| Compound | Symmetry | measured | Functional | Result |
|---|---|---|---|---|
| rhombohedral Sb2Te3 | R-3m | density = 6.57 g/cm³, cohesive energy = 2.53 eV per atom (heats of formation) | r²SCAN | density 6.08 g/cm³; energy above competing phases -36 meV/atom; cohesive energy 2.51 eV/atom |
| BaZn2O3 | #36 | - | PBEsol | density 5.94 g/cm³; energy above competing phases 8 meV/atom |